1. VAlO4 in No. 63: r2SCAN maximum polar LO phonon wavenumber 1060 cm^-1
2. MoMg2O4 in No. 91: r2SCAN+U and HSE06 maximum polar LO phonon wavenumber 754 cm^-1
3. rock-salt AgCl in No. 225: r2SCAN maximum polar LO phonon wavenumber 179 cm^-1; vs experimental value: zone-centre LO phonon = 24 meV
4. SnVO5P in No. 2: r2SCAN+U and HSE06 maximum polar LO phonon wavenumber 1151 cm^-1
5. PtK2F6 in No. 164: r2SCAN maximum polar LO phonon wavenumber 614 cm^-1
6. InLiSiO4 in No. 62: r2SCAN maximum polar LO phonon wavenumber 1070 cm^-1
7. ilmenite-type MnNiO3: PBEsol+U maximum polar LO phonon wavenumber 683 cm^-1
8. AlMoO4 in Cmmm: r2SCAN+U and HSE06 maximum polar LO phonon wavenumber 891 cm^-1
9. TiNaCsO3 in No. 63: r2SCAN maximum polar LO phonon wavenumber 847 cm^-1
10. marcasite-type RuP2 in No. 58: r2SCAN maximum polar LO phonon wavenumber 426 cm^-1
11. normal spinel Ga2MgO4: r2SCAN maximum polar LO phonon wavenumber 709 cm^-1
12. CoH10P4O16 in No. 2: r2SCAN+U+rVV10 and HSE06 maximum polar LO phonon wavenumber 3485 cm^-1
13. BaP8 in No. 2: r2SCAN maximum polar LO phonon wavenumber 473 cm^-1
14. Cs2CrH4F10 in P21/c: r2SCAN+U and HSE06 maximum polar LO phonon wavenumber 3388 cm^-1
15. Sn3Ba4O10 in No. 64: r2SCAN maximum polar LO phonon wavenumber 791 cm^-1
16. VO2F in No. 9: r2SCAN maximum polar LO phonon wavenumber 1049 cm^-1
17. SrAg2V4O12 in P4/nbm: r2SCAN maximum polar LO phonon wavenumber 965 cm^-1
18. AuSiP in R3m: r2SCAN maximum polar LO phonon wavenumber 564 cm^-1
19. SrTiF6 in R-3: r2SCAN maximum polar LO phonon wavenumber 690 cm^-1
20. ZrCu2BaS4 in No. 23: r2SCAN maximum polar LO phonon wavenumber 388 cm^-1
21. In2MgF8 in No. 12: r2SCAN maximum polar LO phonon wavenumber 691 cm^-1
22. SrSiAs2 in No. 122: r2SCAN and r2SCAN+rVV10 maximum polar LO phonon wavenumber 429 cm^-1
23. IrSrTeO6 in No. 149: r2SCAN and HSE06 maximum polar LO phonon wavenumber 689 cm^-1
24. AuNa2As in No. 63: r2SCAN maximum polar LO phonon wavenumber 247 cm^-1